Simulation summary

Q: What does r2SCAN give for an O atom (bonded to 2 In and 1 Ga; 3.93 Å from the defect) at interstitial H (charge +1; as a hydroxyl; nearest metals Ga at 2.4 Å, In at 2.6 Å, Zn at 2.7 Å, Zn at 2.7 Å and Ga at 2.9 Å) in amorphous InGaZnO4 (cooled at 3 K/ps) (remark: not checked against measurements; a learned potential made the glass; without the cell's charged background, about 0.2 eV higher per unit of positive charge; with the core hole its sign may differ)?
A: The O 1s binding energy shift in the initial-state approximation, relative to the O mean in the pristine film is -0.38 eV and the initial-state contribution to the O 1s binding energy shift, referenced to the same atom with no defect present is -0.17 eV.